First-principles data

Q: What does PW91 give for InPt (#221) (same cell size and shape as InRh)?
A: The N(E) within ~0.2 eV of E_F is 0.353 states/eV per atom and the ⟨v_F⟩ is 10.23 10⁵ m/s.

Task: estimate the LDA result for alpha′-Ag3In (Pm-3m) (at 15 GPa) (remark: doubtful).
Answer: N(E) within ~0.2 eV of E_F 0.263 states/eV per atom

Task: estimate the GGA-PBEsol result for La2AlNiO6 (#123) (under biaxial strain of -1% in the (001) plane).
Answer: N(E) within ~0.2 eV of E_F 0.101 states/eV per atom, spin polarization around the Fermi energy 0.73 %, energy relative to the unstrained structure 3.206 meV/atom and average of the two in-plane principal stresses (tension taken as positive) -4.513 GPa

Task: estimate the LDA result for SrFeCO2 (#123).
Answer: N(E) within ~0.2 eV of E_F 0.407 states/eV per atom, spin polarization around the Fermi energy -8.82 % and largest atomic spin magnetic moment 1.815 μ_B

Task: estimate the GGA-PBE result for TiWO5 (#38) ((001) plane strained biaxially by +3.6%, remaining dimensions unchanged) (remark: doubtful: the average over energy may be far from the value at the Fermi level itself, and can even change the other way).
Answer: N(E) within ~0.2 eV of E_F 0.080 states/eV per atom

Q: What does r²SCAN give for Al2PI (#187)?
A: The N(E) within ~0.2 eV of E_F is 0.356 states/eV per atom.

Q: What does GGA-PBEsol give for TiCoAgAl (#99) ((001) plane strained biaxially by -3.6%, remaining dimensions unchanged)?
A: The N(E) within ~0.2 eV of E_F is 0.834 states/eV per atom, the ⟨v_F⟩ is 2.568 10⁵ m/s, the energy relative to the unstrained structure is 40.28 meV/atom and the average of the two in-plane principal stresses (tension taken as positive) is -13.66 GPa.

Q: What does GGA-PBEsol give for an ultrathin sheet of ReSeTe?
A: The N(E) within ~0.2 eV of E_F is 0.878 states/eV per atom.

Task: estimate the rev-vdW-DF2 result for NbMoSe2Te2 (#156).
Answer: N(E) within ~0.2 eV of E_F 0.578 states/eV per atom

Task: estimate the LDA result for RuMoN2 (#156).
Answer: N(E) within ~0.2 eV of E_F 0.758 states/eV per atom and ⟨v_F⟩ 2.080 10⁵ m/s

Q: What does r²SCAN+D3(BJ) give for GaAl2 (#15) (under 16 GPa)?
A: The N(E) within ~0.2 eV of E_F is 0.324 states/eV per atom.

Q: What does GGA-PBE give for Sr2TiRuO6 (#87) (+3% uniaxial strain parallel to [001])?
A: The N(E) within ~0.2 eV of E_F is 0.249 states/eV per atom, the spin polarization around the Fermi energy is -76.04 % and the largest atomic spin magnetic moment is 1.294 μ_B.

Task: estimate the rev-vdW-DF2 result for B2NP (#164).
Answer: N(E) within ~0.2 eV of E_F 0.288 states/eV per atom and ⟨v_F⟩ 9.725 10⁵ m/s

Task: estimate the GGA-PBE result for L12 Pt3Cd.
Answer: N(E) within ~0.2 eV of E_F 1.024 states/eV per atom, Voigt–Reuss–Hill shear modulus 53.08 GPa, Young's modulus (Voigt–Reuss–Hill average) 145.7 GPa, elastic stiffness c11 234.7 GPa, elastic stiffness c12 167.7 GPa and elastic stiffness c44 72.23 GPa

Task: estimate the GGA-PBE result for WMo3 (#10).
Answer: N(E) within ~0.2 eV of E_F 0.579 states/eV per atom

Task: estimate the LDA result for AuNiO2 (P63/mmc) (+3% uniaxial strain along [1-100]).
Answer: N(E) within ~0.2 eV of E_F 0.597 states/eV per atom, spin polarization around the Fermi energy 38.51 % and largest atomic spin magnetic moment 0.414 μ_B

Task: estimate the WC result for W2MoN3 (#38) (under biaxial strain of +2% in the (001) plane).
Answer: N(E) within ~0.2 eV of E_F 0.550 states/eV per atom

Task: estimate the r²SCAN+D4 result for Se (elemental selenium) (#51).
Answer: N(E) within ~0.2 eV of E_F 0.431 states/eV per atom and ⟨v_F⟩ 10.64 10⁵ m/s

Q: What does GGA-PBE give for LuNi4Sn (#216) (under biaxial strain of +1% in the (001) plane)?
A: The N(E) within ~0.2 eV of E_F is 0.843 states/eV per atom.

Task: estimate the optB88-vdW result for WAsBr (#187) (under 1.5 GPa).
Answer: N(E) within ~0.2 eV of E_F 0.742 states/eV per atom

Q: What does SCAN give for CuNi3In2 (#187)?
A: The N(E) within ~0.2 eV of E_F is 0.470 states/eV per atom.

Task: estimate the r²SCAN result for Nb3RuN4 (#156) (under biaxial strain of +1.5% in the (0001) plane).
Answer: N(E) within ~0.2 eV of E_F 0.421 states/eV per atom

Q: What does GGA-PBEsol give for LaPt3 (Pm-3m)?
A: The N(E) within ~0.2 eV of E_F is 0.608 states/eV per atom and the ⟨v_F⟩ is 4.353 10⁵ m/s.

Q: What does LDA give for BaSrZrNbO6 (F-43m)?
A: The N(E) within ~0.2 eV of E_F is 0.209 states/eV per atom.

Task: estimate the GGA-PBEsol result for AuInS2 (#156).
Answer: N(E) within ~0.2 eV of E_F 0.179 states/eV per atom and ⟨v_F⟩ 3.900 10⁵ m/s

Task: estimate the LDA result for AgS (C2/c) (-2.4% biaxial strain in the (001) plane, other dimensions held).
Answer: N(E) within ~0.2 eV of E_F 0.401 states/eV per atom, ⟨v_F⟩ 5.828 10⁵ m/s, energy relative to the unstrained structure 10.54 meV/atom and average of the two in-plane principal stresses (tension taken as positive) -3.999 GPa

Q: What does r²SCAN give for fluorite-type PtSn2 (Fm-3m)?
A: The N(E) within ~0.2 eV of E_F is 0.314 states/eV per atom, the ⟨v_F⟩ is 9.350 10⁵ m/s, the Voigt–Reuss–Hill shear modulus is 28.84 GPa, the Young's modulus (Voigt–Reuss–Hill average) is 79.40 GPa, the elastic stiffness c11 is 152.8 GPa and the elastic stiffness c12 is 84.21 GPa.

Task: estimate the r²SCAN+rVV10 result for CoFe (#166).
Answer: N(E) within ~0.2 eV of E_F 0.790 states/eV per atom, ⟨v_F⟩ 3.486 10⁵ m/s, spin polarization around the Fermi energy -67.22 % and largest atomic spin magnetic moment 2.862 μ_B
Measurements on CoFe (Pm-3m) find an ordered moment of 2.8 μB (for Fe, ordered alloy, approximate, neutron diffraction and magnetization).

Task: estimate the revPBE result for ZrVSiGe (#6).
Answer: N(E) within ~0.2 eV of E_F 0.676 states/eV per atom

Task: estimate the GGA-PBE result for CoPd3GeSi3 (Pm).
Answer: N(E) within ~0.2 eV of E_F 0.299 states/eV per atom

Q: What does GGA-PBE give for an ultrathin sheet of TiReS4 (biaxial strain ε_∥ = -0.75%)?
A: The N(E) within ~0.2 eV of E_F is 0.317 states/eV per atom, the energy relative to the unstrained structure is 1.627 meV/atom and the average in-plane stress (tensile positive) is -1.093 N/m.

Q: What does r²SCAN give for Hf3V3C4 (#156)?
A: The N(E) within ~0.2 eV of E_F is 0.354 states/eV per atom.